| crystal | case | theory | remark | quadrupole coupling C_Q of ¹⁷O [MHz] |
|---|---|---|---|---|
| non-crystalline InGaZnO$_4$ formed by cooling at 270 kelvin per picosecond | O atom (bonded to 2 In and 1 Ga; 2.20 Å from the defect) at interstitial H (charge +1; as a hydroxyl; nearest metals Ga at 2.6 Å, Zn at 2.7 Å, In at 2.7 Å, In at 3.0 Å and In at 3.0 Å) | HSE06 on r2SCAN geometries | such values missed their lab check; a learned potential made the glass; includes a lasting rearrangement of the glass | 4.95 |